[HSE06] B-Nb2O5 [C2/c], Zr-for-Nb substitution: highest thermodynamically stable charge state = 1 e, lowest stable defect charge state = -1 e
[HSE06] orthorhombic Sb2Se3 [Pnma], Gd-for-Sb substitution, at the 4c position, 6 × Se at ⟨d⟩ = 2.95 Å: highest thermodynamically stable charge state = 2 e